Computed values

DFT (PBEsol) predicts that WMo4As4P (Cm) (+0.8% biaxial strain in the (001) plane) has a distance from P to its farthest first-shell neighbor of 2.485 Å and a strain component in the direction normal to (001) of -0.594 %.